[r²SCAN+rVV10] α-cristobalite SiO₂(101) with a single-silanol density of 4.9 nm⁻², band of the bend of OH bonded to Ga and Si (one mode per cell) at the reacting site after the step O-SiMe3* + GaMe3 → O-GaMe2* + SiMe4 (earlier: SiMe3(NMe2) binds at O-H and loses NMe2 as HNMe2), 1.6 nm² cell (remark: not checked against measurements; the product may have lower forms): per-cell infrared absorption intensity for light polarized normal to the surface = 77 km/mol